{"compound": "YZn₆Ga₂", "space_group": "P4/mmm", "method": "DFT (r2SCAN)", "real part ε_1 of the complex permittivity for 633 nm light": -14, "imaginary permittivity ε″ at 633 nm": 27}
{"compound": "KMoO₂(AsO₄)", "space_group": "Pnma", "method": "DFT (r2SCAN)", "energy above the convex hull [meV/atom]": 0.0, "cohesive energy [eV per atom]": 4.82, "D_calc [g/cm³]": 4.08}
{"compound": "Au6Al2Sn", "space_group": "C2/m", "method": "DFT (r2SCAN)", "nearest-neighbour Au–Al distance [Å]": 2.59, "nearest-neighbour Au–Sn distance [Å]": 2.82}
{"compound": "NaBa₂OsO₆", "space_group": "Fm-3m", "method": "DFT (r2SCAN)", "imaginary part of the interband dielectric function at 3 eV": 8.0, "imaginary part of the interband dielectric function at 5 eV": 0.56}